Calculated properties

* perfect fcc lattice of copper, pulled normal to (551) at 0 K with the lateral lattice held and no shear, in its smallest cell, which allows no slip: RPBE (remark: not checked against measurements) ideal tensile strength σ_max (peak normal stress) 16.6 GPa